clean (010) facet of β-Ga<sub>2</sub>O<sub>3</sub>, ligand transfer O* + PCl3 → O-PCl2* + Cl*, which hands Cl to a top Ga atom (originally bonded to 3 O), cell area 1.37 nm²
functional: r2SCAN+rVV10
remark: the surface is metastable, as it has a lower form
d(Cl–Ga) of the new bond in the product: 2.26 Å
d(P–O) of the new bond in the product: 1.56 Å